Simulation summary

1. SiFI3 adsorbed on the Si-terminated HfSi(210) surface (b < c < a): detailed balance with unit sticking on optB88-vdW//rev-vdW-DF2 (remark: the same calculation in rev-vdW-DF2 missed its lab check on binding energies; an adsorbate has partly split; some starts fell apart, so it may be short-lived) base-10 logarithm of the desorption rate constant in s⁻¹ at 200 °C -13.6, base-10 logarithm of the desorption rate constant in s⁻¹ at 300 °C -8.4, base-10 logarithm of the desorption rate constant in s⁻¹ at 400 °C -4.8
2. indium gallium oxide (amorphous, 3 In per 1 Ga), In atom (bonded to 6 O; 3.60 Å from the defect) at an O vacancy holding one H (charge +1; as H on metal; the missing O was bonded to 3 In and 1 Ga; nearest metals In at 2.1 Å, In at 2.1 Å, Ga at 2.4 Å, In at 2.6 Å and In at 3.6 Å): LAK on r2SCAN geometries (remark: such values missed their lab check, which had only other elements; a learned potential made the glass) ¹¹⁵In quadrupolar coupling constant C_Q 213 MHz
3. gas-phase dissociation Ti(OMe)4(SMe2) → Ti(OMe)3(SMe2) + OCH3: ωB97M-V//ωB97X-D3(BJ) (remark: not checked against measurements) bond dissociation energy at 0 K 3.75 eV
4. NO adsorbed on single-layer WSe2 without a substrate, non-dissociative adsorption, θ = 0.66 nm⁻²: r2SCAN+rVV10 slab deformation energy 0.00 eV, deformation energy of the adsorbate 0.00 eV, interaction energy between the distorted adsorbate and distorted surface -0.14 eV, nonlocal dispersion component of E_ads -0.09 eV, ΔZPE_ads 0.02 eV, highest normal-mode wavenumber of the adsorbate in the harmonic approximation 1919 1/cm
5. vapor-phase oxidative addition (OA) step RhCl(PF3) + SiH2Cl2 → Rh(SiH2Cl)Cl2(PF3): ωB97M-V//ωB97X-D3(BJ) (remark: this method missed its lab check on transition metals' reaction enthalpies) Gibbs free energy of reaction at 200 °C and 1 bar -2.3 kJ mol⁻¹, Gibbs free energy of reaction at 300 °C and 1 bar 16.9 kJ mol⁻¹, Gibbs free energy of reaction at 400 °C and 1 bar 36.0 kJ mol⁻¹
6. orthorhombic PdSi (palladium monosilicide) [No. 62], isostructural with MnP, axes chosen so that b < a < c, pulled parallel to [010], only the axial stress nonzero: r²SCAN (remark: past the first instability in r2SCAN) interatomic distance for the most elongated Si–Si neighbor pair under 15% tensile strain 2.978 Å, interatomic distance for the most elongated Si–Si neighbor pair under 17.5% tensile strain 3.012 Å, interatomic distance for the most elongated Si–Si neighbor pair under 20% tensile strain 3.043 Å, interatomic distance for the most elongated Si–Si neighbor pair under 21.2% tensile strain 3.052 Å, interatomic distance for the most elongated Si–Si neighbor pair under 22.5% tensile strain 3.049 Å
7. an O vacancy with added Cl near the interface of SiO2 on Si0.75Ge0.25(001) strained to Si, 0.3 Å into the Si0.75Ge0.25 from interface 1: HSE (remark: one site in one model; one charge is only metastable; this method missed its lab check) thermodynamic charge transition level ε(+1/0) referenced to the Si0.75Ge0.25 valence band maximum 0.94 eV
8. one H2 molecule on defect-free suspended single-layer 1H-WS2, at the transition state for permeation: rev-vdW-DF2 on r2SCAN+rVV10 geometries (remark: the gas bonds to the opening on its way, and may stay there; the molecule splits and forms again on the way) M_tot (spin) 2 Bohr magnetons
9. Si2N2O [Cmc21], Cr on Si's site, charge -2, spin 2, about C1 symmetry, nucleus: Si with 1 O at 1.64 Å and 3 N at 1.65 to 1.74 Å, 2.97 Å from the atom with the most spin: PBEsol on HSE06 geometries (remark: the isotropic part lacks core polarization) Si-29 contact hyperfine constant -6.32 MHz, b(²⁹Si) (A∥ = a + 2b) -0.45 MHz
10. α-quartz silica, Hf_Si–N_O, minimum-energy configuration at every charge state: r²SCAN (remark: the pair may not be bound; the supercell may bias an open shell's anisotropy; not checked against measurements) P_min (q = 0), lowest principal value of the elastic dipole tensor Pij (P > 0 for expansion) 1.0 eV, median of the three elastic dipole tensor eigenvalues for the defect with charge 0 (positive when the crystal tends to expand) 5.0 eV, P1 in the 0 charge state (elastic dipole principal values ordered P1 ≥ P2 ≥ P3, positive for dilatation of the crystal) 11.4 eV
11. SiHCl2 adsorbed on Si-terminated NbSi2(10-12) with 13.7 × 10¹⁴ atoms/cm² of predeposited Si, slab cell with a surface area of 1.53 nm²: r2SCAN+rVV10//rev-vdW-DF2 (remark: the same calculation in rev-vdW-DF2 missed its lab check on clean surfaces; the surface itself rearranges; the layer has a lower arrangement that the search missed) E_form (ref. HCl(g), SiH4(g), H2(g)) -2.67 eV, adsorption energy difference from the bare surface (positive if weaker) -0.09 eV
12. cassiterite (tin dioxide), Ta_Sn–V_Sn, charge -2, spin 1/2, about C1 symmetry, nucleus: O with 3 Sn at 2.07 to 2.08 Å, 2.63 Å from the atom with the most spin: r2SCAN on HSE06 geometries ¹⁷O quadrupole coupling constant 5.30 MHz, Voronoi spin population of the atom 0.081 electrons
13. stibnite antimony trisulfide, Mo_Sb, Wyckoff 4c, CN = 5 (S), d_avg = 2.70 Å: DD-RSH-CAM (remark: a charge may not be stable; a further charge may be stable) maximum stable charge state 3 e
14. hydroxylated monoclinic ZrO2(-111), with 4.5 bridging OH per nm², surface Zr atom (bonded to 6 O, and to S of the adsorbate; 1.6 Å below the adsorbate-free surface's top heavy atom) beside intact adsorbed MeSH, coverage 0.75 per nm²: HSE06 ΔSCF on r2SCAN+rVV10 geometries (remark: its lab check passed, but had no case like this; at best metastable, as a reacted form is lower; less sure for a transition metal in a compound) binding energy offset of the zirconium 3d5/2 photoemission peak from the substrate's own peak -0.29 eV
15. wurtzite GaN [P63mc], Ca on Ga's site, charge +1, spin 1, about Cs symmetry, nucleus: N with 3 Ga at 1.96 to 1.98 Å and 1 Ca at 2.26 Å, with the most spin, mean of 2 alike: HSE ¹⁴N isotropic hyperfine coupling constant 13.4 MHz, dipolar hyperfine coupling T of ¹⁴N (A∥ = A_iso + 2T) 17.6 MHz, ¹⁴N quadrupole coupling constant e²qQ/h 3.94 MHz, ηQ 0.02, Voronoi spin population of the atom 0.746 electrons, PAW-sphere s spin population of the atom 0.019 electrons
16. cubic gallium phosphide, N_P–V_P, charge +1, C1 symmetry, local vibrational mode: the 2nd highest of 3: HSE06 at r2SCAN's lattice harmonic frequency calculated in the 64-atom host supercell with one k-point 476 1/cm
17. initially adsorbate-free p(2×2) asymmetric-dimer Si(100) slab with F added at an areal density of 13.5 nm⁻², one impact of a neutral 25 eV Ne atom, along the normal, straight-in line passing 0.72 Å from F (z = +1.0 Å) and 1.81 Å from Si (z = −0.2 Å), z from the top, slab at 0 K: PBEsol on r2SCAN geometries (remark: not checked against measurements; one trajectory, not a mean; too near zero to tell its sign) residual energy change ΔE (relaxed slab and departed species at rest minus unperturbed slab and free projectile) -0.09 eV
18. cubic KTaO3 (potassium tantalate) [No. 221], cubic perovskite, (110)[1-10] shear, remaining stress components relaxed: GGA-PBEsol (remark: not checked against measurements; in r2SCAN an instability sets in before the peak) engineering shear strain γm corresponding to the stress maximum 28 %
19. adsorbate-free Mo (110) facet, O atom (bonded to H and Si, and to Mo of the surface) of intact adsorbed SiMe3(OH), θ = 0.89 nm⁻²: r2SCAN ΔSCF on r2SCAN+rVV10 geometries (remark: not checked against measurements) core-level O 1s binding-energy shift (relative to O bonded to H and Si in gaseous SiMe3(OH), after adding the adsorbate-free surface's work function) -0.72 eV, initial-state part of the O 1s shift (relative to O bonded to H and Si in gaseous SiMe3(OH), after adding the adsorbate-free surface's work function) 2.39 eV, final-state (screening) part of the O 1s shift (relative to O bonded to H and Si in gaseous SiMe3(OH), after adding the adsorbate-free surface's work function) -3.11 eV
20. Al(CH3)3 adsorbed on Al/Rh-terminated RhAl(110) precovered with 3.0 CH2CHCH2 per nm², 1.01 nm² cell: rev-vdW-DF2 adsorbate net charge from Bader charge analysis 0.21 e, ΔWF on adsorption 0.20 eV, upper end of the adsorbate's harmonic vibrational spectrum 3056 1/cm
21. third intermediate in the aqueous oxidation of the Si-H bond of SiF3-H by H2O2 with F⁻, 3 further explicit waters, etchant at 1 mol/L, its parts already together, multistep oxidation; at this point: adduct: B3LYP-D4/C-PCM length of the Si–H bond to the leaving group 1.474 Å, Si–O bond distance (new bond) 1.721 Å, new bond–leaving group bond angle 124 degrees
22. bilayer of PtSSe (Se-Pt-S from the bottom) on H-MoTe2 sliding from AbA BaC to AbA CbA stacking, anion positions in capital letters, lowest plane first, strained to remove the lattice mismatch: LDA (remark: not checked against measurements) lattice constant 3.526 Å, change in the electrostatic potential rise from the vacuum below to the vacuum above -44.8 mV, out-of-plane 2D switchable polarisation (magnitude of ΔPz/2) 0.198 pC/m, activation barrier Ea for lateral sliding from the AbA BaC stacking order 39.18 meV per unit cell, activation energy per unit area for sliding away from the AbA BaC registry 3.639 meV Å⁻², sliding barrier (out of AbA CbA stacking) 7.35 meV per unit cell
23. rutile TiO2 with 1 Ti replaced by Y and 1 by P in a supercell of 16 formula units, lowest-energy configuration found, relaxed to zero stress, space group P1, ideal rutile axes with a ≤ b, single domain at 0 K and constant strain: r2SCAN+rVV10 with PBEsol's Born charges and ε∞ (remark: this method missed its lab check; the rutile cell can't hold a distortion that may lower it; the cell is polar, so this may be a frozen ferroelectric's response; undoped rutile TiO2 comes out much too soft) average static dielectric constant 154, static dielectric constant along a 124, static permittivity εb 130, static dielectric constant along c 209
24. Sb2Te3 (antimony telluride), primary knock-on tellurium atom, tetradymite, CN = 3 (Sb), 140-atom cell, T = 0 K, r2SCAN+rVV10 cell parameters, knock-on direction ≈3° off [11-20] and 42° off the line to a bonded neighbour, straight path missing the Te atom 4.3 Å ahead by 0.2 Å, E_PKA = 13.1 eV, single trajectory: r2SCAN molecular dynamics final number of antimony vacancies (V_Sb) 0.00, final number of tellurium vacancies (V_Te) 1, number of displaced atoms remaining (interstitial, off-site or antisite) 2, N_repl (same-species replacements) 1, final PKA displacement 4.0 Å
25. hydroxylated (-111) surface of monoclinic HfO2 with 2.3 terminal OH/nm² and 2.3 bridging OH/nm², band of the O-H stretch of OH bonded to Hf (one mode per cell) at the reacting site before the step O-H* + MoOCl4 → O-MoOCl3* + HCl, 1.3 nm² per periodic cell: GGA-PBEsol (remark: not checked against measurements; other bonds also changed, which the equation doesn't show; rough, from few k-points) IR intensity per cell summed over both in-plane directions 9.9 km/mol
26. gas-phase protolysis Pt(CH3)CpF2 + HF → PtCpF3 + CH4: ωB97X-D3(BJ) bond length r(Pt–C) (reactant 1, reacting bond) 2.04 Å, Mayer bond index for the Pt-C bond that reacts in the first reactant 0.91, Hirshfeld stockholder charge of the first reactant's platinum atom 0.59 e, d(H–F) of the reacting bond in the second reactant 0.93 Å, second-reactant Mayer bond order for the H–F bond that undergoes reaction 0.97
27. alpha-alumina [No. 167], Hf_Al–O_i, charge +1, atom: O with 1 O at 1.43 Å, 1 Al at 1.73 Å and 1 Hf at 2.25 Å, part of the defect: PBEsol ΔSCF on r2SCAN geometries (remark: such values missed their lab check) O 1s core-level shift relative to the perfect crystal 1.92 eV
28. indium gallium oxide (amorphous, 1 In per 5 Ga), O atom (bonded to 3 Ga; 2.87 Å from the defect) at interstitial H (charge -1; as H on metal; nearest metals Ga at 1.6 Å, In at 2.3 Å, Ga at 3.0 Å, In at 3.1 Å and Ga at 3.2 Å): r²SCAN (remark: such values missed their lab check; a learned potential made the glass; usually not the lowest form at this charge) ¹⁷O NMR quadrupolar coupling parameter C_Q 5.02 MHz, asymmetry parameter η of the electric field gradient tensor 0.64
29. Sn_Ni in NiAl(100) (Al-terminated, site depth 4.3 Å): RPBE on rescaled rev-vdW-DF2 geometries (remark: the same calculation in rev-vdW-DF2 missed its lab check on pure metals; the clean slab may be magnetic) ΔE_sub for Sn replacing Ni, bulk α-Sn and ferromagnetic solid Ni references 3.47 eV
30. clean β-Si3N4(0001) surface, C atom (bonded to 3 H and Si; C-Si 1.86 Å) of intact adsorbed SiMe3(NHSiMe3), θ = 0.67 nm⁻²: r2SCAN ΔSCF on r2SCAN+rVV10 geometries (remark: its lab check passed, but had no case like this; the surface is metastable, as it has a lower form; at best metastable, as a reacted form is lower) EB(C 1s) (adsorbate-free surface E_vac = 0, calibrated to one experimental line) 289.55 eV
31. CH2CH + O → C2H2 + OH reaction with all species adsorbed on Rh(100): r2SCAN+rVV10//rev-vdW-DF2 (remark: the same calculation in rev-vdW-DF2 missed its lab check; a lower path, on which other bonds change too, may exist) activation energy relative to the separately adsorbed reactants 1.24 eV
32. the gas-phase dissociative electron attachment e⁻ + Mg(NHMe)(NEtMe) → Mg(NHMe) + NEtMe⁻: CCSD(T)//ωB97X-D3(BJ) (remark: not checked against measurements) thermodynamic threshold (T = 0 K) 2.42 eV